Computed values

formula  space group  theory  calculated E_gap [eV]
rhombohedral Mn2InTaO6  R3  HSE06  3.71